Computed values

r²SCAN gives B substituting for C, plus added H, near the SiO2/4H-SiC(11-20) interface (site 2.2 Å into 4H-SiC from slab interface 1) (remark: one site in one model; one charge is only metastable; the passivant doesn't stay bonded at the defect; includes a wider rearrangement of the stack; its depth differs with its charge; the same calculation in HSE06 missed its lab check) a thermodynamic transition level ε(+2/+1) relative to the 4H-SiC valence band maximum of -0.36 eV and a thermodynamic transition level ε(+2/0) relative to the 4H-SiC valence band maximum of -0.16 eV. HISS gives an extra carbon atom in an interstitial position near the Al2O3/SiC(0001) boundary (4H polytype) (a-Al2O3/4H-SiC(000-1) C-face, interface 2, 4.4 Å into the a-Al2O3, q = +2: 1 Al + 2 O neighbours, q = -2: 3 Al + 1 O neighbours) (remark: one site in one model; includes a wider rearrangement of the stack; the same calculation in HSE06 missed its lab check) a thermodynamic transition level ε(+2/0) relative to the 4H-SiC valence band maximum of 1.83 eV and a thermodynamic transition level ε(0/-1) relative to the 4H-SiC valence band maximum of 2.15 eV.